Simulation summary

- clean (110)-oriented RuAl surface, surface Ru atom (bonded to H, 6 Al and 4 Ru, and to Si of the adsorbate; 0.1 Å above the adsorbate-free surface's top heavy atom; one of 2 alike) beside reacted trisilylamine (split into H4NSi3 (on Al and Ru) and 5 × H (on Ru)), adsorbate coverage of 1.00 per nm²: r²SCAN ΔSCF on r²SCAN+rVV10 geometries (remark: its lab check passed, but had no case like this; other products may be lower) Ru 3d5/2 core-level shift with respect to the substrate line 0.25 eV, initial-state contribution to the Ru 3d5/2 core-level shift relative to the substrate peak 0.14 eV, core-hole screening contribution to the Ru 3d5/2 BE shift relative to the substrate signal 0.11 eV